Computed values

## SrLaCoMnO6 (Cm, No. 8)
r2SCAN+U shifted to the HSE06 gap results
RI (long-wavelength limit): 2.49
ε∞: 6.18
n(589 nm): 2.73
long-wavelength birefringence: 0.227
birefringence at 589 nm: 0.383
lowest photon energy with direct absorption coefficient α_dir ≥ 1 μm⁻¹: 2.56 eV

## K2NaNpSe4 (P2/m, No. 10)
r2SCAN+rVV10 shifted to the HSE06 gap results
RI (long-wavelength limit): 2.60
ε∞: 6.78
n(589 nm): 2.37
long-wavelength birefringence: 0.506
birefringence at 589 nm: 0.489
lowest photon energy with direct absorption coefficient α_dir ≥ 1 μm⁻¹: 1.17 eV

## MgMn3TiO8 (C2/m, No. 12)
r2SCAN+U shifted to the HSE06 gap results
RI (long-wavelength limit): 2.16
ε∞: 4.68
n(589 nm): 2.27
long-wavelength birefringence: 0.243
birefringence at 589 nm: 0.286
lowest photon energy with direct absorption coefficient α_dir ≥ 1 μm⁻¹: 2.96 eV

## Zn2NiAsO6 (C2/c)
r2SCAN+U shifted to the HSE06 gap results
RI (long-wavelength limit): 2.15
ε∞: 4.61
n(589 nm): 2.29
long-wavelength birefringence: 0.314
birefringence at 589 nm: 0.431
lowest photon energy with direct absorption coefficient α_dir ≥ 1 μm⁻¹: 2.73 eV

## BiScO3 (Pnma, No. 62)
r2SCAN shifted to the HSE06 gap + spin-orbit coupling results
RI (long-wavelength limit): 2.43
ε∞: 5.93
n(589 nm): 2.55
long-wavelength birefringence: 0.065
birefringence at 589 nm: 0.074
Abbe coefficient: 16

## PbUCl6 (P-31c, No. 163)
r2SCAN+U shifted to the HSE06 gap results
RI (long-wavelength limit): 1.86
ε∞: 3.45
n(589 nm): 1.91
long-wavelength birefringence: 0.014
birefringence at 589 nm: 0.016
Abbe coefficient: 24

## Li2TlBr3 (P-4m2, No. 115)
r2SCAN+rVV10 shifted to the HSE06 gap results
RI (long-wavelength limit): 1.93
ε∞: 3.72
n(589 nm): 1.99
long-wavelength birefringence: 0.015
birefringence at 589 nm: 0.018
Abbe coefficient: 23

## Na3UGe2Te6 (C2/m, No. 12)
r2SCAN+rVV10 shifted to the HSE06 gap results
RI (long-wavelength limit): 3.45
ε∞: 11.9
n(589 nm): 3.64
long-wavelength birefringence: 0.718
birefringence at 589 nm: 0.866
lowest photon energy with direct absorption coefficient α_dir ≥ 1 μm⁻¹: 1.03 eV

## Li2TlAsBr6 (R-3, No. 148)
r2SCAN shifted to the HSE06 gap + spin-orbit coupling results
RI (long-wavelength limit): 2.19
ε∞: 4.78
n(589 nm): 2.35
long-wavelength birefringence: 0.046
birefringence at 589 nm: 0.055
Abbe coefficient: 7.9

## Rb2CuBr5 (I4mm, No. 107)
r2SCAN+rVV10 shifted to the HSE06 gap results
RI (long-wavelength limit): 3.07
ε∞: 9.43
n(589 nm): 1.07
long-wavelength birefringence: 1.242
birefringence at 589 nm: 0.537
lowest photon energy with direct absorption coefficient α_dir ≥ 1 μm⁻¹: 1.00 eV

## NaBaVF6 (P312, No. 149)
r2SCAN+U shifted to the HSE06 gap results
RI (long-wavelength limit): 1.44
ε∞: 2.07
n(589 nm): 1.45
long-wavelength birefringence: 0.002
birefringence at 589 nm: 0.002
Abbe coefficient: 78

## CsZnCmS3 (Cmcm, No. 63)
r2SCAN+rVV10 shifted to the HSE06 gap results
RI (long-wavelength limit): 2.20
ε∞: 4.85
n(589 nm): 2.30
long-wavelength birefringence: 0.118
birefringence at 589 nm: 0.144
Abbe coefficient: 17

## Na2SiAs2 (Ibam, No. 72)
r2SCAN shifted to the HSE06 gap results
RI (long-wavelength limit): 2.68
ε∞: 7.20
n(589 nm): 3.24
long-wavelength birefringence: 0.386
birefringence at 589 nm: 0.543
lowest photon energy with direct absorption coefficient α_dir ≥ 1 μm⁻¹: 2.02 eV

## Na4H2O (Pbam, No. 55)
r2SCAN shifted to the HSE06 gap results
RI (long-wavelength limit): 1.63
ε∞: 2.66
n(589 nm): 1.68
long-wavelength birefringence: 0.050
birefringence at 589 nm: 0.058
Abbe coefficient: 16

## PuO2(SO4) (P21/c, No. 14)
r2SCAN shifted to the HSE06 gap results
RI (long-wavelength limit): 1.77
ε∞: 3.15
n(589 nm): 1.84
long-wavelength birefringence: 0.070
birefringence at 589 nm: 0.044
Abbe coefficient: 13

## C26H22N4O4 (P-1)
r2SCAN+rVV10 shifted to the HSE06 gap results
RI (long-wavelength limit): 1.87
ε∞: 3.49
n(589 nm): 1.98
long-wavelength birefringence: 0.465
birefringence at 589 nm: 0.644
Abbe coefficient: 7.3